| compound | space group | case | functional | remark | ionization potential [eV] |
|---|---|---|---|---|---|
| Mg4ZnS5(11-20) slab | R3m | - | DFT (r2SCAN) | - | 6.3 |
| Ca4Ti3O10(001) slab | Pbca | - | DFT (r2SCAN) | - | 4.6 |
| lithium gadolinium molybdate(100) slab | P2/c | - | r2SCAN+U | - | 7.5 |
| DyBrF2(0001) slab | R-3m | - | r2SCAN+rVV10 | 4f levels left out | 7.9 |
| InSi3C3N | Pm | (010) surface | DFT (r2SCAN) | - | 4.7 |
| InAsSe(001) slab | Pnma | - | r2SCAN+rVV10 | - | 5.4 |
| BaMnS2(130) slab | Pnma | - | r2SCAN+rVV10 | - | 4.0 |
| Mg2NiTa2O8(20-1) slab | C2/m | - | DFT (r2SCAN) | - | 5.5 |
| Pb2PtO4 | P42/mbc | (110) surface | DFT (r2SCAN) | - | 3.6 |
| copper barium tin selenide(10-12) slab | P3_121 | - | DFT (r2SCAN) | - | 5.0 |
| Bi2MgO5(010) slab | Pbca | - | DFT (r2SCAN) | - | 4.8 |
| RbK2TbV2O8(0001) slab | P-3m1 | - | r2SCAN+rVV10 | 4f levels left out | 6.3 |